ScBi2AlO6 (space group P21/c), Pb substituting for Bi, 1 in 8
functional: HSE
calculated max. energy gap near EF: 2.574 eV
calculated HOMO-LUMO energy gap ΔEHL: 0.931 eV
total magnetization of the cell: 1 μ_B
largest on-site spin moment: 0.187 μ_B

rhombohedral BiFeO₃ (space group #161), Au incorporated on the Fe sublattice (AuFe), 1 in 8
functional: HSE
calculated max. energy gap near EF: 2.329 eV
calculated HOMO-LUMO energy gap ΔEHL: 2.329 eV
total magnetization of the cell: 3 μ_B
largest on-site spin moment: 4.064 μ_B

copper iron iodide (CuFeI₄) (space group #5)
functional: HSE
calculated max. energy gap near EF: 1.819 eV
calculated HOMO-LUMO energy gap ΔEHL: 1.819 eV
largest on-site spin moment: 3.775 μ_B

titanium iron antimonide (Ti₂Fe₃Sb₂) (space group #160)
functional: DD-RSH-CAM
calculated max. energy gap near EF: 1.422 eV
calculated HOMO-LUMO energy gap ΔEHL: 1.422 eV

Ba₇F₁₂Cl₂ (space group #174), Te incorporated on the Cl sublattice (TeCl) (18-fold site), 1 in 4
functional: HSE
calculated max. energy gap near EF: 3.979 eV
calculated HOMO-LUMO energy gap ΔEHL: 1.190 eV
total magnetization of the cell: 1 μ_B
largest on-site spin moment: 0.750 μ_B

Bi2Si3O9 (space group P63/m), Co substituting for Bi, 1 in 4
functional: SCAN+rVV10
calculated max. energy gap near EF: 2.368 eV
calculated HOMO-LUMO energy gap ΔEHL: 1.320 eV

InSiTe₃ (space group #162), Lu incorporated on the In sublattice (LuIn), 1 in 6
functional: HSE06+D3(BJ)
calculated max. energy gap near EF: 0.874 eV
calculated HOMO-LUMO energy gap ΔEHL: 0.874 eV

In₃GaP₃As (space group #38)
functional: WC
calculated max. energy gap near EF: 0.290 eV
calculated HOMO-LUMO energy gap ΔEHL: 0.290 eV